DFT results

DFT-PBEsol predicts that KHTe in P21/m has a mean distance from the K site to its 10 nearest neighbours of 3.448 Å. DFT-r2SCAN gives KO3 (potassium oxide) in P21 a mean distance from the K site to its 10 nearest neighbours of 2.906 Å.